compound, symmetry, method, result
monoclinic K₃Dy₂YO₆, #12, r2SCAN shifted to the HSE06 gap, refractive index along c* at a wavelength of 589 nm 1.78; refractive index n along [100] at λ = 589 nm 1.85; refractive index along the b axis at 589 nm 1.85
monoclinic Ba₃Ta₂S₈, #10, r2SCAN+rVV10 shifted to the HSE06 gap, refractive index along the b axis at 589 nm 3.30; 589 nm refractive index for polarization 21° off the c-axis 3.31; real part of the refractive index at 589 nm with the electric field 40° off the a axis 3.40
tetragonal Y₂Cu₂O₂TeS, #99, r2SCAN shifted to the HSE06 gap, "ordinary-ray index of refraction at a wavelength of 589 nm 2.96; n (E ∥ c, λ = 589 nm) 2.80"
SrCaSn2O6, Pmn21, r2SCAN shifted to the HSE06 gap, "refractive index n along [100] at λ = 589 nm 1.96; refractive index along the b axis at 589 nm 1.96; n (E ∥ c, λ = 589 nm) 1.97"
tetragonal KVCl₄, #141, r2SCAN+U+rVV10 shifted to the HSE06 gap, "ordinary-ray index of refraction at a wavelength of 589 nm 1.65; n (E ∥ c, λ = 589 nm) 1.69"
monoclinic CsCaTiBr₆, #5, r2SCAN+U+rVV10 shifted to the HSE06 gap, 589 nm refractive index for polarization 30° off the c-axis 1.77; real part of the refractive index at 589 nm with the electric field 31° off the a axis 1.78; refractive index along the b axis at 589 nm 1.80
TlS2O6F2, P-3, r2SCAN+rVV10 shifted to the HSE06 gap, "ordinary-ray index of refraction at a wavelength of 589 nm 1.86; n (E ∥ c, λ = 589 nm) 1.67"
tetragonal Tl₂OsBr₆, #139, r2SCAN+rVV10 shifted to the HSE06 gap, "ordinary-ray index of refraction at a wavelength of 589 nm 2.55; n (E ∥ c, λ = 589 nm) 2.77"
tetragonal SrLa₂Ta₂N₆, #139, r2SCAN shifted to the HSE06 gap, "ordinary-ray index of refraction at a wavelength of 589 nm 3.16; n (E ∥ c, λ = 589 nm) 3.07"
monoclinic SrCa₂CdBr₈, #10, r2SCAN+rVV10 shifted to the HSE06 gap, 589 nm refractive index for polarization 28° off the c-axis 1.85; real part of the refractive index at 589 nm with the electric field 29° off the a axis 1.85; refractive index along the b axis at 589 nm 1.87
monoclinic (NO)(SO₃Cl), #14, r2SCAN+rVV10 shifted to the HSE06 gap, real part of the refractive index at 589 nm with the electric field 5° off the a axis 1.84; index of refraction at 589 nm almost perpendicular to the ab-plane 2.00; refractive index along the b axis at 589 nm 2.02
monoclinic SrPb₅S₆, #12, r2SCAN shifted to the HSE06 gap+SOC, 589 nm refractive index for polarization 42° off the c-axis 4.22; real part of the refractive index at 589 nm with the electric field 23° off the a axis 4.28; refractive index along the b axis at 589 nm 4.35